Tl5Cd8Te5F11 in P-4m2, tetragonal, carriers: holes by hybrid DFT (HSE06) -> smallest eigenvalue of the HSE06 hole effective mass tensor 0.69 m_e, assured hole DOS mass mdh calculated with the HSE06 hybrid functional 1.42 m_e, Nv*K* for holes (HSE06) 3.7, assured HSE06 complexity factor for holes 0.5, minimum vertical separation between the two highest valence bands near the VBM (HSE06) 0.05 eV